| compound | symmetry | case | theory | result |
|---|---|---|---|---|
| molybdenum | Im-3m | interstitial carbon atom paired with a substitutional phosphorus atom on the molybdenum site, 108-atom host supercell, defects separated by 1.76 Å, no host atom adjacent to both, 5 molybdenum atoms next to the carbon | r²SCAN | excess relaxation volume of the pair over the two separated defects combined -2.4 Å3; maximum displacement d_max of the host atoms 0.18 Å; partial charge on carbon from Bader analysis -1.75 e; shortest C-Mo interatomic distance 2.06 Å; partial charge on phosphorus from Bader analysis -0.11 e; shortest P-Mo interatomic distance 2.48 Å |
| ruthenium | P63/mmc | interstitial nitrogen atom paired with a substitutional phosphorus atom on the ruthenium site, 96-atom host supercell, defects separated by 2.48 Å, no host atom adjacent to both, 5 ruthenium atoms next to the nitrogen | r²SCAN | excess relaxation volume of the pair over the two separated defects combined 1.1 Å3; maximum displacement d_max of the host atoms 0.15 Å; partial charge on nitrogen from Bader analysis -1.05 e; shortest N-Ru interatomic distance 1.97 Å; partial charge on phosphorus from Bader analysis -0.14 e; shortest P-Ru interatomic distance 2.26 Å |